r2SCAN meta-GGA run on Ni-Cu compound NiCu₂ (Immm) finished: formation energy from the elements = 0.04 eV/atom
r2SCAN meta-GGA run on D8₈ Mn₅Si₃ finished: magnetic moment = 1.75 μB/atom
r²SCAN+rVV10 run on Pa₂SbTe (P6₃/mmc) finished: D_calc = 10.13 g/cm³, E_coh per atom = 5.40 eV/atom, electronic density of states at the Fermi level N(EF) = 1.015 per eV per atom
r²SCAN+U run on CaCu₃HfTc₃O₁₂ (P1) finished: largest local moment = 1.54 μB, magnetisation μ0M = 0.00 T
r2SCAN meta-GGA run on barium chromium sulfide BaCrS₂ (P4/nmm) (remark: the magnetic order is undecided) finished: largest local moment = 3.31 μB, magnetisation μ0M = 0.00 T, energy advantage of parallel spin alignment over the best alternative arrangement = -4 meV per magnetic atom
G0W0@HSE06 with spin-orbit coupling run on NaBiHg4Se3 (P-43m), start: HSE06 finished: energy margin of the class assignment at the G0W0 level = 0.90 eV, signed inversion gap at the G0W0 level (negative when bands are inverted) = -1.34 eV, lasting inversion energy from one-shot GW = -0.90 eV
r²SCAN+rVV10 run on bismuth gallium zirconium oxide BiGaZrO₅ (Pbam) finished: D_calc = 7.27 g/cm³, energy relative to competing phases = 126 meV per atom, E_coh per atom = 5.62 eV/atom
r²SCAN+rVV10 run on Si₂S₅ (P-1) finished: formation energy from the elements = -0.62 eV/atom
r2SCAN meta-GGA run on technetium arsenide TcAs₃ (Pnma), (011) surface plane finished: surface formation energy = 0.90 J/m^2
r²SCAN+rVV10 run on ScSb₃Te₆ (C2/m) finished: formation energy from the elements = -0.44 eV/atom
r2SCAN meta-GGA run on SrC2-II (C2/c) finished: formation energy from the elements = -0.14 eV/atom [measured: SrC2 (I4/mmm): formation enthalpy -18 kcal/mol (298 K)]
the RPA on a reaction (on r²SCAN's orbitals, with some energies from r²SCAN) run on cation-ordered orthorhombic zinc titanium nitride, reaction: uptake_O2 (remark: with the correction of another form of a product) finished: −ΔE_RPA for O₂ uptake = 6.37 eV per molecule
r2SCAN meta-GGA run on K₃Na(SeS)(CO₃) (P1) finished: magnetic moment = 0.00 μB/atom
r2SCAN meta-GGA run on niobium technetium oxide Nb₁₁Tc₇O₅₂ (P3) finished: D_calc = 3.47 g/cm³, energy relative to competing phases = 29 meV per atom, E_coh per atom = 5.92 eV/atom
PBEsol+DMFT at 600 K with a fixed double counting, paramagnetic run on Hf-Mo-Fe-Al compound HfMoFe₅Al₃ (C2/m), double counting: fixed, bands: pbesol, kelvin: 600 finished: gap in the paramagnetic DMFT spectral function = 0.0 eV, DMFT quasiparticle mass enhancement m*/mb = 1.53, γ_DMFT per f.u. = 36.2 mJ/(mol K²), largest dynamically screened local magnetic moment along a single axis in the paramagnetic phase (DMFT) = 0.43 μB, maximum DMFT instantaneous local moment √⟨m_z²⟩ = 1.79 μB
r2SCAN meta-GGA run on zinc molybdenum technetium nitride Zn₂MoTc₂N₆ (Cm) finished: magnetic moment = 0.00 μB/atom